Calculated properties

Within HSE06, the (Ca_Hf–Si_Hf) defect complex in monoclinic HfO2 (charge -1, spin 1/2, about C1 symmetry, nucleus: Si with 5 O at 1.67 to 1.84 Å, part of the defect, 1.73 Å from the atom with the most spin) (remark: this charge is never the stable one) is found to have a site spin magnetisation (Voronoi-cell integration) of -0.004 electrons, a s-projected spin magnetization within the atom's PAW sphere of -0.002 electrons, a site-projected net spin of p character (PAW sphere) of -0.004 electrons and a d-projected spin magnetization within the atom's PAW sphere of 0.001 electrons.